DFT results

NbP [I41md], (110) surface, 4.7 Å film by PBEsol0 -> vacuum work function 4.78 eV